formula & symmetry & system & method & remark & result & experiment \\
\hline
orthorhombic tin selenide & Pnma, no. 62 & -1.5% uniaxial strain along [001] & r2SCAN+rVV10 & - & hole effective mass (harmonic mean over directions) 0.297 m0; strain energy E$_s$ 0.440 meV/atom; uniaxial stress (tension positive) -0.307 GPa & unstrained SnSe (orthorhombic, Pnma): hole mass 0.15 m_e (density-of-states) \\
barium aluminum oxide Ba$_3$Al$_2$O$_6$ & I4/mmm, no. 139 & - & GGA-PBEsol & - & hole effective mass (harmonic mean over directions) 1.116 m0; median of the energy distribution of optical transitions 9.086 eV & - \\
ordered Rb$_3$OCl$_{0.5}$Br$_{0.5}$ & Cmmm, no. 65 & - & TASK & - & hole effective mass (harmonic mean over directions) 1.575 m0 & - \\
Sr$_2$Bi$_2$O$_2$Se$_3$ & C2/m, no. 12 & -3% biaxial strain in the (001) plane & r²SCAN & - & hole effective mass (harmonic mean over directions) 0.406 m0; strain energy E$_s$ 15.01 meV/atom; average of the two in-plane principal stresses (tension taken as positive) -3.292 GPa & - \\
C14H8Se2 & Pbca & at 4 GPa & r2SCAN+rVV10 & - & hole effective mass (harmonic mean over directions) 0.953 m0 & - \\
sodium aluminum selenide NaAlSe$_2$ & I$\bar{4}$2d, no. 122 & - & MN15-L & - & hole effective mass (harmonic mean over directions) 0.654 m0 & - \\
LiZnSeH & R$\bar{3}$m, no. 166 & - & r²SCAN & - & hole effective mass (harmonic mean over directions) 0.543 m0 & - \\
rubidium molybdenum sulfide Rb$_4$MoS$_4$ & P$\bar{4}$3m, no. 215 & +1.2% shear strain between [110] and [001] & r²SCAN & - & hole effective mass (harmonic mean over directions) 2.344 m0; largest local magnetic moment (spin contribution) 1.475 μ_B; strain energy E$_s$ 0.126 meV/atom; shear stress τ 0.083 GPa & - \\
KCuC2N2 & R-3m & - & GGA-PBEsol & - & hole effective mass (harmonic mean over directions) 4.629 m0; elastic tensor component C$_{11}$ 11.51 GPa; elastic tensor component C$_{12}$ 5.86 GPa; elastic tensor component C$_{13}$ 15.33 GPa; elastic tensor component C$_{33}$ 64.25 GPa & - \\
NaCaP & F-43m & - & DFT-LDA & doubtful & hole effective mass (harmonic mean over directions) 3.506 m0 & - \\
CH$_3$Cl & Cmc2$_1$, no. 36 & - & revTPSS & doubtful & hole effective mass (harmonic mean over directions) 2.360 m0 & - \\
Na2Zn2AsP & P-4m2 & - & r²SCAN & - & hole effective mass (harmonic mean over directions) 0.149 m0 & - \\
Zn2SeO & P-4m2 & - & HSE & doubtful & hole effective mass (harmonic mean over directions) 0.594 m0 & - \\
C$_2$H$_6$Zn & P2$_1$/c, no. 14 & at 2 GPa & HLE17 & doubtful & hole effective mass (harmonic mean over directions) 2.526 m0 & - \\
K$_2$SI$_3$Br$_3$ & Fmm2, no. 42 & +2.4% biaxial strain in the (001) plane, other dimensions held & r²SCAN & doubtful & hole effective mass (harmonic mean over directions) 0.875 m0 & - \\
sodium lanthanum titanate & P4/mmm, no. 123 & on the lattice of NaLaSn2O6 & r²SCAN & doubtful & hole effective mass (harmonic mean over directions) 1.544 m0 & - \\
HfSn2S2Se4 & P3m1 & - & LAK & - & hole effective mass (harmonic mean over directions) 0.633 m0 & - \\
W$_2$MoSe$_4$Te$_2$ & P3m1, no. 156 & -0.75% biaxial strain in the (0001) plane & r2SCAN+D3(BJ) & - & hole effective mass (harmonic mean over directions) 0.790 m0; strain energy E$_s$ 1.755 meV/atom; average of the two in-plane principal stresses (tension taken as positive) -1.585 GPa & - \\
Pb$_4$H$_8$N$_2$S$_2$ & C2/c, no. 15 & - & rVV10 & - & hole effective mass (harmonic mean over directions) 0.631 m0; arithmetic mean of the Voigt and Reuss shear moduli 4.62 GPa; E$_{Hill}$ 12.46 GPa; Poisson's ratio (Voigt–Reuss–Hill average) 0.349 & - \\
lead tin magnesium selenide PbSnMgSe$_3$ & Imm2, no. 44 & - & GGA-PBEsol & doubtful: the gap is so narrow that the bands may be inverted & hole effective mass (harmonic mean over directions) 0.169 m0 & - \\
Ba$_2$CaB$_6$O$_{12}$ & R$\bar{3}$, no. 148 & - & mBJ & - & hole effective mass (harmonic mean over directions) 3.123 m0; median of the energy distribution of optical transitions 14.86 eV & - \\
C$_2$H$_6$Se$_6$ & P2$_1$/c, no. 14 & -0.5% uniaxial strain along [010] & HSE06+D3 & doubtful & hole effective mass (harmonic mean over directions) 3.030 m0 & - \\
C$_6$H$_6$Se$_6$ & P2$_1$/c, no. 14 & - & PBEsol+D3 & - & hole effective mass (harmonic mean over directions) 1.514 m0 & - \\
MgCd2HgSe4 & P3m1 & - & GGA-PBEsol & doubtful: the gap is so narrow that the bands may be inverted & hole effective mass (harmonic mean over directions) 0.120 m0 & - \\